trigonal LiSb4Se7 in P-3m1; Meep, on r²SCAN+rVV10; wire-grid extinction ratio at 248 nm: 23.1 dB; wire-grid transmittance at 248 nm: 54 %
triclinic Fe7Ti5O18 in P1; Meep, on r²SCAN+U with the gap of HSE06; wire-grid extinction ratio at 248 nm: 19.8 dB; wire-grid transmittance at 248 nm: 54 %
monoclinic Pr3SnTe2 in C2/c; Meep, on r²SCAN+rVV10; wire-grid extinction ratio at 248 nm: 30.9 dB; wire-grid transmittance at 248 nm: 44 %
ullmannite-type PdSbS; Meep, on r²SCAN; wire-grid extinction ratio at 248 nm: 23.6 dB; wire-grid transmittance at 248 nm: 44 %
YNiZn in P-62m; Meep, on r²SCAN; wire-grid extinction ratio at 248 nm: 19.5 dB; wire-grid transmittance at 248 nm: 43 %
Bi3OSe3 in P63/m; Meep, on r²SCAN; wire-grid extinction ratio at 248 nm: 17.4 dB; wire-grid transmittance at 248 nm: 46 %
Sr3Fe2MoO9 in C2/m; Meep, on r²SCAN with the gap of HSE06; wire-grid extinction ratio at 248 nm: 37.9 dB; wire-grid transmittance at 248 nm: 37 %
SrCu2O3 in Cmmm; Meep, on r²SCAN+U with the gap of HSE06; wire-grid extinction ratio at 248 nm: 12.8 dB; wire-grid transmittance at 248 nm: 56 %
tetragonal MgZn2 in I41/amd; Meep, on r²SCAN; wire-grid extinction ratio at 248 nm: 13.2 dB; wire-grid transmittance at 248 nm: 47 %
trigonal Ti3PO2 in P-3m1; Meep, on r²SCAN; wire-grid extinction ratio at 248 nm: 20.1 dB; wire-grid transmittance at 248 nm: 46 %
tetragonal GdScSi in I4/mmm; Meep, on r²SCAN; wire-grid extinction ratio at 248 nm: 28.7 dB; wire-grid transmittance at 248 nm: 44 %
tetragonal Sr2ZnIrO6 in I4/m; Meep, on r²SCAN with the gap of HSE06; wire-grid extinction ratio at 248 nm: 5.9 dB; wire-grid transmittance at 248 nm: 67 %
orthorhombic Pu2Ir2Zn in Immm; Meep, on r²SCAN; wire-grid extinction ratio at 248 nm: 29.1 dB; wire-grid transmittance at 248 nm: 49 %
monoclinic VSbO5 in C2/c; Meep, on r²SCAN+U with the gap of HSE06; wire-grid extinction ratio at 248 nm: 14.5 dB; wire-grid transmittance at 248 nm: 61 %
orthorhombic Mn2FeSn3 in Cmmm; Meep, on r²SCAN; wire-grid extinction ratio at 248 nm: 27.6 dB; wire-grid transmittance at 248 nm: 48 %
hexagonal ZrIrSn in P-62m; Meep, on r²SCAN; wire-grid extinction ratio at 248 nm: 31.0 dB; wire-grid transmittance at 248 nm: 49 %
orthorhombic K2PbO3 in Cmc21; Meep, on r²SCAN+rVV10 with the gap of HSE06; wire-grid extinction ratio at 248 nm: 8.0 dB; wire-grid transmittance at 248 nm: 59 %
Mn3Fe3Ga2 in Pmmm; Meep, on r²SCAN; wire-grid extinction ratio at 248 nm: 25.9 dB; wire-grid transmittance at 248 nm: 44 %
monoclinic Sc8As4S3 in C2/m, gap: HSE06, wavelength: 248, period: 100, width: 30, height: 150; an index that was given by hand (remark: with an index that was given by hand); wire-grid extinction ratio at 248 nm: 25.6 dB; wire-grid transmittance at 248 nm: 45 %; film's refractive index n at 248 nm: 1.82; film's extinction coefficient k at 248 nm: 2.08
monoclinic AcHg2O in P21/m; Meep, on r²SCAN; wire-grid extinction ratio at 248 nm: 10.2 dB; wire-grid transmittance at 248 nm: 34 %
tetragonal Ta2Ru5SiB2 in P4/mbm; Meep, on r²SCAN; wire-grid extinction ratio at 248 nm: 35.3 dB; wire-grid transmittance at 248 nm: 47 %
rhombohedral Mg2MnWO6 in R3; Meep, on r²SCAN+U with the gap of HSE06; wire-grid extinction ratio at 248 nm: 8.3 dB; wire-grid transmittance at 248 nm: 74 %
cubic LaTa4O12 in Im-3m; Meep, on r²SCAN; wire-grid extinction ratio at 248 nm: 21.3 dB; wire-grid transmittance at 248 nm: 52 %
tetragonal Mn12Ge5 in I4/m, gap: HSE06, wavelength: 248, period: 100, width: 30, height: 150; Meep, on r²SCAN; wire-grid extinction ratio at 248 nm: 30.7 dB; wire-grid transmittance at 248 nm: 45 %
tetragonal Cu5Ag2 in I4/mmm; Meep, on r²SCAN; wire-grid extinction ratio at 248 nm: 18.5 dB; wire-grid transmittance at 248 nm: 42 %
trigonal InSb2Te in P-3m1, gap: HSE06, wavelength: 248, period: 100, width: 30, height: 150; Meep, on r²SCAN; wire-grid extinction ratio at 248 nm: 26.1 dB; wire-grid transmittance at 248 nm: 49 %
monoclinic Ba2Ti6O13 in C2/m; Meep, on r²SCAN with the gap of HSE06; wire-grid extinction ratio at 248 nm: 11.1 dB; wire-grid transmittance at 248 nm: 67 %
cubic La3ZrPd12 in Im-3m; Meep, on r²SCAN; wire-grid extinction ratio at 248 nm: 30.8 dB; wire-grid transmittance at 248 nm: 48 %
CuMgInTe3 in Cm; Meep, on r²SCAN with the gap of HSE06; wire-grid extinction ratio at 248 nm: 41.6 dB; wire-grid transmittance at 248 nm: 42 %
NiAs-type PtBi in P63/mmc; Meep, on r²SCAN; wire-grid extinction ratio at 248 nm: 23.6 dB; wire-grid transmittance at 248 nm: 46 %
hexagonal NiSn in P63/mmc; Meep, on r²SCAN; wire-grid extinction ratio at 248 nm: 24.0 dB; wire-grid transmittance at 248 nm: 50 %
Ca3Bi4 in Cmcm; Meep, on r²SCAN; wire-grid extinction ratio at 248 nm: 22.6 dB; wire-grid transmittance at 248 nm: 46 %